PET-OMAD-S (machine-learned potential) predicts that Al2AsN (space group Cm, #8) has an energy of mixing ΔE_mix (reference states: AlN and AlAs, both in space group P63mc) of 195.5 meV/atom.